Calculated properties

- gas-phase dissociative ionization e⁻ + ScCp2(SiH3) → ScCp(SiH3) + Cp⁺ + 2 e⁻: PBE0-D3(BJ)//ωB97X-D3(BJ) (remark: not checked against measurements) thermochemical threshold energy at 0 K 12.62 eV
- gas-phase dissociative electron attachment e⁻ + TeH(NHtBu) → Te(NHtBu)⁻ + H: ωB97M-V//ωB97X-D3(BJ) (remark: not checked against measurements) thermochemical threshold energy at 0 K 0.96 eV
- gas-phase dissociative electron attachment e⁻ + Y(NH2)(NEtMe)2 → Y(NEtMe)2⁻ + NH2: ωB97M-V//ωB97X-D3(BJ) (remark: not checked against measurements) thermochemical threshold energy at 0 K 3.52 eV
- gas-phase dissociative electron attachment e⁻ + W(CO)4(NMe3) → W(CO)3(NMe3)⁻ + CO: r2SCAN-D4//ωB97X-D3(BJ) (remark: not checked against measurements) thermochemical threshold energy at 0 K 1.01 eV
- gas-phase DEA reaction MoO2Cl2(AsH3) + e⁻ → MoO2Cl(AsH3)⁻ + Cl: CCSD(T)//ωB97X-D3(BJ) (remark: not checked against measurements; some of this molecule's thresholds have a large triples correction; a ground state's spin is unsure) thermochemical threshold energy at 0 K 1.60 eV
- gas-phase dissociative electron attachment e⁻ + MgCp(CF3) → Mg(CF3)⁻ + Cp: PBE0-D3(BJ)//ωB97X-D3(BJ) (remark: not checked against measurements) thermochemical threshold energy at 0 K 2.02 eV
- the gas-phase ion-pair formation e⁻ + TaCl3(OiPr)2 → TaCl2(OiPr)2⁺ + Cl⁻ + e⁻: r2SCAN-D4//ωB97X-D3(BJ) (remark: not checked against measurements) thermochemical threshold energy at 0 K 6.12 eV
- gas-phase ion-pair formation e⁻ + Sn(dmae)2 → Sn(dmae)⁺ + dmae⁻ + e⁻, dmae: 2-dimethylaminoethoxo: ωB97M-V//ωB97X-D3(BJ) (remark: not checked against measurements) thermochemical threshold energy at 0 K 7.74 eV
- the gas-phase dissociative electron attachment e⁻ + PCl2(OtBu) → PCl2⁻ + OtBu: CCSD(T)//ωB97X-D3(BJ) (remark: not checked against measurements) thermochemical threshold energy at 0 K 2.12 eV
- the gas-phase dissociative electron attachment e⁻ + Pd(OH)(dmap) → Pd(dmap)⁻ (rearranged) + OH, dmap: 1-dimethylamino-2-propoxo: ωB97M-V//ωB97X-D3(BJ) (remark: not checked against measurements) thermochemical threshold energy at 0 K 2.08 eV
- gas-phase dissociative electron attachment e⁻ + Ge(vinyl)3 → Ge(vinyl)2⁻ + C2H3: CCSD(T)//ωB97X-D3(BJ) (remark: not checked against measurements) thermochemical threshold energy at 0 K 1.36 eV
- gas-phase dissociative electron attachment e⁻ + ZnMe2(SMe2) → ZnMe(SMe2) + CH3⁻: CCSD(T)//ωB97X-D3(BJ) (remark: not checked against measurements) thermochemical threshold energy at 0 K 3.18 eV
- gas-phase dissociative ionization e⁻ + SnMe(NMe2)3 → SnMe(NMe2)2 + NMe2⁺ (rearranged) + 2 e⁻: ωB97M-V//ωB97X-D3(BJ) (remark: not checked against measurements) thermochemical threshold energy at 0 K 8.31 eV
- gas-phase dissociative electron attachment e⁻ + Ti(NH2)3(NMe2) → Ti(NH2)3 + NMe2⁻: CCSD(T)//ωB97X-D3(BJ) (remark: not checked against measurements) thermochemical threshold energy at 0 K 2.96 eV
- the gas-phase dissociative ionization e⁻ + InMe3(SMe2) → InMe2(SMe2)⁺ + CH3 + 2 e⁻: CCSD(T)//ωB97X-D3(BJ) (remark: not checked against measurements) thermochemical threshold energy at 0 K 7.89 eV
- the gas-phase dissociative electron attachment e⁻ + PH2(hmds) → PH2 + hmds⁻, hmds: bis(trimethylsilyl)amido: B2GP-PLYP-D3(BJ)//ωB97X-D3(BJ) (remark: not checked against measurements) thermochemical threshold energy at 0 K 0.79 eV
- gas-phase dissociative ionization e⁻ + VCl3(SMe) → VCl3 + SMe⁺ (rearranged) + 2 e⁻: ωB97M-V//ωB97X-D3(BJ) (remark: not checked against measurements; unsure, as CCSD(T) disagrees) thermochemical threshold energy at 0 K 9.87 eV
- gas-phase dissociative electron attachment e⁻ + P(NEtMe)2(OH) → P(NEtMe)(OH)⁻ + NEtMe: B2GP-PLYP-D3(BJ)//ωB97X-D3(BJ) (remark: not checked against measurements) thermochemical threshold energy at 0 K 2.54 eV
- gas-phase dissociative ionization e⁻ + Ta(NtBu)(NH2) → Ta(NtBu)⁺ + NH2 + 2 e⁻: CCSD(T)//ωB97X-D3(BJ) (remark: not checked against measurements; spin-contaminated; a ground state's spin is unsure) thermochemical threshold energy at 0 K 11.06 eV
- gas-phase dissociative electron attachment e⁻ + P(NH2)(NHtBu)2 → P(NHtBu)2 + NH2⁻: r2SCAN-D4//ωB97X-D3(BJ) (remark: not checked against measurements) thermochemical threshold energy at 0 K 2.62 eV
- gas-phase dissociative electron attachment e⁻ + MnCp(CO)(PF3) → MnCp(PF3)⁻ + CO: PBE0-D3(BJ)//ωB97X-D3(BJ) (remark: not checked against measurements; a ground state's spin is unsure) thermochemical threshold energy at 0 K 0.26 eV
- gas-phase ion-pair formation e⁻ + S(NMe2)2 → S(NMe2)⁻ + NMe2⁺ (rearranged) + e⁻: B2GP-PLYP-D3(BJ)//ωB97X-D3(BJ) (remark: not checked against measurements) thermochemical threshold energy at 0 K 6.63 eV
- Br-atom loss on electron ionization of gaseous FeBr2(CO)2 (products: FeBr(CO)2⁺ + Br + 2 e⁻): CCSD(T)//ωB97X-D3(BJ) (remark: not checked against measurements) thermochemical threshold energy at 0 K 10.59 eV
- the gas-phase dissociative electron attachment e⁻ + Se(OH)(OtBu) → Se(OtBu) + OH⁻: ωB97M-V//ωB97X-D3(BJ) (remark: not checked against measurements) thermochemical threshold energy at 0 K 1.13 eV